Relaxed structures from a DFT study of the gas-phase abstraction Mo((CH3)3CN)2(N(CH3)2)2 + CH3 → Mo((CH3)3CN)2(CH3NCH2)(N(CH3)2) + CH4

They can include metastable forms and fragments. Learned potentials proposed many of the starting structures.

A free molecule (12 C, 29 H, 1 Mo and 4 N atoms, doublet), relaxed in ωB97X-D3(BJ):
46
pbc="F F F"
Mo -0.5 -0.53 0.449
C 0.76 -2.436 2.366
H 1.047 -3.437 2.695
H 1.05 -1.549 2.928
N 0.094 -2.279 1.184
C -0.219 -3.513 0.469
H 0.698 -4.104 0.296
H -0.674 -3.283 -0.503
H -0.926 -4.133 1.049
C -0.588 1.036 -3.027
H -0.244 1.822 -2.338
H -0.284 1.306 -4.052
H -1.688 1.003 -2.986
C 0.002 -0.322 -2.621
C -0.505 -1.426 -3.561
H -0.199 -1.228 -4.601
H -0.098 -2.403 -3.258
H -1.604 -1.485 -3.526
C 1.535 -0.271 -2.642
H 1.899 0.516 -1.965
H 1.953 -1.232 -2.303
H 1.908 -0.062 -3.657
N -0.444 -0.632 -1.281
C 1.328 2.241 2.787
H 0.318 2.668 2.887
H 2.065 3.03 3.01
H 1.438 1.439 3.533
C 1.534 1.684 1.37
C 2.931 1.059 1.239
H 3.072 0.651 0.227
H 3.049 0.234 1.958
H 3.714 1.81 1.431
C 1.341 2.796 0.33
H 0.321 3.205 0.394
H 1.49 2.4 -0.685
H 2.06 3.614 0.496
N 0.553 0.649 1.146
C -2.654 0.503 2.241
H -3.382 -0.102 2.813
H -1.748 0.611 2.853
H -3.094 1.51 2.095
N -2.34 -0.122 0.97
C -3.504 -0.279 0.119
H -3.219 -0.729 -0.841
H -4.262 -0.93 0.596
H -3.985 0.699 -0.083
